DFT results

When the reaction Si-O + NH3 → Si-NH2 + H-O of one molecule with one Si-O bond in Si30B8O72 glass (a borosilicate with cation ratio B:Si = 4:15) (attack on Si bonded to 4 O, cleaving one typical 1.61 Å bond to O that bridges 2 Si at 148°) is calculated with r2SCAN on r2SCAN+rVV10 geometries (remark: not checked against measurements; the glass is a bond-switching model), the energy of the molecule beside the bond before it reacts (relative to the free gas and the empty glass) is -0.24 eV.
When the reaction Si-O + H2S → Si-SH + H-O of one molecule with one Si-O bond in amorphous Si36F8O68 representing fluorosilicate glass (SiOF) with 7 at.% F (at one 1.59 Å bond picked as typical, with the attacked Si bonded to 1 F and 3 O, and the leaving O to 2 Si at an angle of 153° to the bond) is calculated with r2SCAN+rVV10 (remark: not checked against measurements; the glass is a bond-switching model), the energy of the molecule beside the bond before it reacts (relative to the free gas and the empty glass) is -0.31 eV.
We ran r2SCAN on r2SCAN+rVV10 geometries on the reaction P-O + H2S → P-SH + H-O of one molecule with one P-O bond in phosphosilicate glass (PSG) with P:Si = 1:8 (Si32P4O74 model) (for one 1.58 Å P–O bond chosen for a low-energy transition state, attacked P bonded to 4 O, leaving O bonded to 1 P and 1 Si with a bond angle of 143°) (remark: not checked against measurements; the glass is a bond-switching model) and found that its energy of the molecule beside the bond before it reacts (relative to the free gas and the empty glass) is -0.13 eV.
When the reaction Si-N + H2 → Si-H + H-N of one molecule with one Si-N bond in Hf2Si2O5N2 glass (single site selected for low ETS, d(Si–N) = 1.71 Å, attacked Si bonded to 2 O + 2 N, leaving N to 1 Si + 3 Hf at θ = 84°, 123°, 134° from this bond) is calculated with PBE0-D3(BJ) on r2SCAN+rVV10 geometries (remark: not checked against measurements; a learned potential made the glass; the search is unsure in glasses with a metal), the energy of the molecule beside the bond before it reacts (relative to the free gas and the empty glass) is 0.02 eV.
When the reaction Ge-O + HBr → Ge-Br + H-O of one molecule with one Ge-O bond in GeO2 glass (local geometry of one site selected for a low transition state: Ge–O 1.74 Å, Ge–O–Ge 131°, 4 O nearest neighbours at the attacked Ge, 2 Ge at the leaving O) is calculated with r2SCAN on r2SCAN+rVV10 geometries (remark: not checked against measurements; a learned potential made the glass), the energy of the molecule beside the bond before it reacts (relative to the free gas and the empty glass) is 0.10 eV.
We ran r2SCAN+rVV10 on the reaction Zn-O + H2O → Zn-OH + H-O of one molecule with one Zn-O bond in amorphous ZnSnO3 (at one 2.06 Å bond picked as typical, with the attacked Zn bonded to 4 O, and the leaving O to 3 Zn and 1 Sn at angles of 86°, 109° and 118° to the bond) (remark: not checked against measurements; a learned potential made the glass; other bonds change too; the search is unsure in glasses with a metal) and found that its energy of the molecule beside the bond before it reacts (relative to the free gas and the empty glass) is 0.64 eV.
We ran PBE0-D3(BJ) on r2SCAN+rVV10 geometries on the reaction In-O + NH3 → In-NH2 + H-O of one molecule with one In-O bond in In2O3 glass (one typical site with d(In–O) = 2.24 Å, CN(attacked In) = 6 O, CN(leaving O) = 4 In, ∠In–O–In = 99°, 100° and 103° to this bond) (remark: not checked against measurements; a learned potential made the glass; other bonds change too; the search is unsure in glasses with a metal; includes a lasting rearrangement of the glass) and found that its energy of the molecule beside the bond before it reacts (relative to the free gas and the empty glass) is 2.01 eV.
When the reaction Ge-S + NH3 → Ge-NH2 + H-S of one molecule with one Ge-S bond in GeS2 glass (attack on Ge bonded to 4 S, cleaving one typical 2.21 Å bond to S that bridges 2 Ge at 99°) is calculated with r2SCAN on r2SCAN+rVV10 geometries (remark: not checked against measurements; a learned potential made the glass), the energy of the molecule beside the bond before it reacts (relative to the free gas and the empty glass) is -0.47 eV.
When the reaction Si-O + CH3OH → Si-OCH3 + H-O of one molecule with one Si-O bond in organosilicate glass (SiCOH) with CH2 as a quarter of its bridges (modelled as Si32C16O48H32) (at one 1.64 Å bond picked for a low transition state, with the attacked Si bonded to 3 O and 1 C, and the leaving O to 2 Si at an angle of 131° to the bond) is calculated with rev-vdW-DF2 on r2SCAN+rVV10 geometries (remark: not checked against measurements; the glass is a bond-switching model), the energy of the molecule beside the bond before it reacts (relative to the free gas and the empty glass) is -0.56 eV.
We ran r2SCAN+rVV10 on the reaction Si-H + H2 → Si-H + H2 of one molecule with one Si-H bond in hydrogenated amorphous silicon carbonitride (SiCN:H) with 21% H (modelled as Si46N32C26H28) (at one 1.49 Å bond picked as typical, with the attacked Si bonded to 1 H, 2 N and 1 C, and the leaving H to 1 Si) (remark: not checked against measurements; the glass is a bond-switching model; this glass's gap and easiest reactions may be those of defects) and found that its energy of the molecule beside the bond before it reacts (relative to the free gas and the empty glass) is -0.15 eV.
When the reaction Si-N + CH3OH → Si-OCH3 + H-N of one molecule with one Si-N bond in amorphous SiBCN containing 8 atomic percent hydrogen (modeled as Si28B24N54C8H10) (single typical site: bond length 1.79 Å, Si under attack with 4 N neighbors, departing N with 3 Si neighbors and angles to the bond of 114° and 132°) is calculated with PBE0-D3(BJ) on r2SCAN+rVV10 geometries (remark: not checked against measurements; the glass is a bond-switching model; this glass's gap and easiest reactions may be those of defects), the energy of the molecule beside the bond before it reacts (relative to the free gas and the empty glass) is -0.67 eV.
When the reaction Si-O + HCl → Si-Cl + H-O of one molecule with one Si-O bond in Si4O5N2 glass (single site chosen for a low-energy transition state: bond length 1.63 Å, Si under attack with 3 O and 1 N neighbors, departing O with 2 Si neighbors and a bond angle of 131°) is calculated with PBE0-D3(BJ) on r2SCAN+rVV10 geometries (remark: not checked against measurements; a learned potential made the glass), the energy of the molecule beside the bond before it reacts (relative to the free gas and the empty glass) is -0.44 eV.
When the reaction Ga-O + H2 → Ga-H + H-O of one molecule with one Ga-O bond in Ga2O3 glass (single reaction site chosen for low ETS and low E_product, 1.78 Å bond, first shell of attacked Ga: 4 O, of leaving O: 2 Ga, θ(Ga–O–Ga) = 140°) is calculated with r2SCAN+rVV10 (remark: not checked against measurements; a learned potential made the glass; the search is unsure in glasses with a metal), the energy of the molecule beside the bond before it reacts (relative to the free gas and the empty glass) is 0.22 eV.
We ran rev-vdW-DF2 on r2SCAN+rVV10 geometries on the reaction Si-O + H2S → Si-SH + H-O of one molecule with one Si-O bond in amorphous SiO2 containing one OH for every six silicon atoms (simulated as Si36O75H6) (single site chosen for a low-energy product: bond length 1.61 Å, Si under attack with 4 O neighbors, departing O with 2 Si neighbors and a bond angle of 141°) (remark: not checked against measurements; the glass is a bond-switching model) and found that its energy of the molecule beside the bond before it reacts (relative to the free gas and the empty glass) is -0.21 eV.
We ran rev-vdW-DF2 on r2SCAN+rVV10 geometries on the reaction C=C + NH3 → C(NH2)-CH of one molecule with one C=C bond in amorphous carbon hydrogenated to 36 at.% H (model composition C96H54) (at one 1.35 Å bond picked for a low transition state and for a low product, with the attacked C bonded to 1 H and 2 C, and the double bond's other C to 1 H and 2 C at angles of 118° and 126° to the bond) (remark: not checked against measurements; the glass is a bond-switching model) and found that its energy of the molecule beside the bond before it reacts (relative to the free gas and the empty glass) is -0.39 eV.